1. amine-functionalized monoclinic HfO₂(001) bearing 3.8 bridging NH₂ and 3.8 bridging OH groups per square nanometer, reaction C4H9S* → C4H8 + S* + H* at a full inhibitor layer of butanethiol (bound by BuSH + NH2* → C4H9S* + NH3; 3.8 per nm²), 1.06 nm² periodic slab model: transition-state theory on ωB97M-V//r2SCAN+rVV10 (remark: r2SCAN+rVV10 missed its lab check on layers' densities and losses; a higher saddle may lie on the way; other bonds change too; the slab has a lower form; with estimated vibrations) log10 of the rate constant of the forward reaction in s⁻¹ (250 °C) -17.9
2. bare TiN(100), reaction C4H10N* → C4H8 + NH2* at a full inhibitor layer of butylamine (bound by BuNH2 → C4H10N* + ½ H2; 5.6 per nm²), 1.78 nm² cell: transition-state theory on rev-vdW-DF2//r2SCAN+rVV10 (remark: r2SCAN+rVV10 missed its lab check on layers' densities and losses; with estimated vibrations) log10 of the rate constant of the forward reaction in s⁻¹ (250 °C) -9.2